Calculated properties

With DFT-PBEsol, we obtain for an ultrathin sheet of Pt₄Te₃SSe₄ a formation energy of -0.33 eV per atom. With PBEsol+D3(BJ), we obtain for magnesium alanate (P-3m1) a formation energy of 0.01 eV per atom. Measurements on it find a formation enthalpy of -23.1 kcal/mol.